HSE06, as a correction to r2SCAN run on cubic Pb2MgTeO6, (100) surface plane (remark: the crystal distorts in a learned potential) finished: IP_HSE06 = 6.81 eV, electron affinity χ calculated with HSE06 = 2.58 eV